DFT results

When a neutral Sn antisite on the Ge site (Sn_{Ge}) (site 4 of 4) in ordered Sn₀.₂₅Ge₀.₇₅S₀.₅Se₀.₅ (Pm, no. 6) (pure-element reservoirs, 32-atom supercell) is calculated with rVV10, the formation energy E_f is -0.32 eV.

We ran DFT-PBE on a neutral C vacancy defect (v_{C}) (next to 3 Si and 1 Ti) in C₂SiTi (P6₃mc, no. 186) (pure-element reservoirs, 32-atom supercell) and found that its formation energy E_f is 2.17 eV.

We ran rSCAN on a neutral Cu interstitial in Hf3N4 (I-43d) (28-atom cell, N-rich) (remark: doubtful: it includes the strain energy of another functional's geometry) and found that its formation energy E_f is 2.69 eV.

We ran PET-OMat-S (machine-learned potential) on a neutral Sc-on-Al antisite in Sc2InAlN4 (P3m1) (32-atom cell, from the pure elements) and found that its formation energy E_f is -1.28 eV.

When a neutral Li interstitial defect (Liᵢ) in ordered Sn₀.₅Si₀.₅O₂ (Cmmm, no. 65) (pure-element reservoirs, 24-atom supercell) is calculated with DFT-PBEsol, the formation energy E_f is 0.67 eV.

We ran DFT-PBEsol on a neutral O vacancy (site 2 of 2) in BaSr2Ti3O9 (P-3m1) (30-atom cell, from the pure elements) and found that its formation energy E_f is 5.24 eV.

When a neutral N self-interstitial (Nᵢ) in Al₃N₆Sc₂Y (C2, no. 5) (pure-element reservoirs, 36-atom supercell) is calculated with DFT-PBEsol, the formation energy E_f is 1.71 eV.

We ran PET-MAD-S 1.6 (machine-learned potential) on a neutral Sn vacancy defect (v_{Sn}) (site 5 of 5) in NaSn₂ (C2/m, no. 12) (24-atom supercell, Na-rich conditions) and found that its formation energy E_f is 0.95 eV.

When a neutral Br vacancy defect (v_{Br}) in ordered KBr₀.₅Cl₀.₅ (P4/mmm, no. 123) (pure-element reservoirs, 32-atom supercell) is calculated with DFT-PBEsol, the formation energy E_f is 4.21 eV.

When a neutral Nb vacancy in NbO (Pm-3m) (24-atom cell, O-rich) is calculated with MACE-MPA-0 (machine-learned potential), the formation energy E_f is -2.72 eV.

We ran DFT (LDA) on a neutral H interstitial in W3Ag (Pm-3m) (32-atom cell, W-rich) (remark: doubtful: it includes the strain energy of another functional's geometry) and found that its formation energy E_f is -0.32 eV.

When a neutral Ge vacancy defect (v_{Ge}) (site 3 of 5) in ordered Si₀.₅Ge₂.₅N₄ (Pm, no. 6) (pure-element reservoirs, 28-atom supercell) is calculated with DFT-PBEsol, the formation energy E_f is 9.42 eV.